Computed values

Within DD-PBE0 on HSE06 geometries, an Au interstitial (Au_i) in monoclinic hafnium dioxide (P21/c, monoclinic) (charge 0, spin 1/2, about C1 symmetry, nucleus: Au with 3 O at 2.17 to 2.35 Å and 4 Hf at 2.59 to 2.81 Å, part of the defect and with the most spin) (remark: transition-metal guests' couplings missed their lab check; this charge is never the stable one) is found to have an isotropic HFCC of gold-197 of 1602 MHz and a dipolar part T of the ¹⁹⁷Au hyperfine coupling (A∥ = a_iso + 2T) of 4.20 MHz.

Within HSE06, Au on Si's site next to B on Si's site in diamond cubic Si (Fd-3m) (charge +1, spin 1/2, about C3v symmetry, nucleus: Au with 1 B at 2.23 Å and 3 Si at 2.51 Å, part of the defect, 2.23 Å from the atom with the most spin) (remark: transition-metal guests' couplings missed their lab check; sensitive to the k-mesh) is found to have an isotropic HFCC of gold-197 of 93.2 MHz and a dipolar part T of the ¹⁹⁷Au hyperfine coupling (A∥ = a_iso + 2T) of 17.1 MHz.